Simulation summary

Within r2SCAN+rVV10, the reaction B-O-H* + ZnEt2 → B-O-ZnEt* + C2H6 (next cycle's ligand exchange; following O-H* + BCl3 → O-BCl2* + HCl and then O-BCl2* + H2O → O-BCl(OH)* + HCl and then O-BCl(OH)* + H2O → O-B(OH)2* + HCl; the grafted B is bonded to one O of the surface) on α-cristobalite SiO2(101) with 4.9 single silanols per nm² (1.63 nm² cell) (remark: this method missed its lab check on barriers) is found to have a forward barrier from the adsorbed state of 0.54 eV, an energy of the activated complex with the isolated reactants taken as zero of -0.17 eV, a reverse activation barrier Ea,r with respect to the adsorbed products of 1.56 eV and an overall barrier for reaction and desorption, taken as the largest uphill energy difference from any earlier to any later state of 0.54 eV. The etch step (*Ge)(*GeH)2Ge(CH3) + HCl(g) → (*Ge)(*GeH)GeCl(CH3) + *GeH2 (HCl breaking the Ge-Ge chain bond) on Ge(110), with one H on each top Ge atom (1.36 nm² cell) was studied in RPBE//r2SCAN+rVV10 (remark: r2SCAN+rVV10 missed its lab check on barriers; a lower path may exist), where its forward barrier from the adsorbed state equals 1.96 eV, its transition-state energy minus the sum of the isolated reactant energies equals 2.03 eV, its energy barrier for the reverse reaction equals 0.37 eV and its largest energy rise from any state to a later one on the reaction profile (overall barrier) equals 2.03 eV.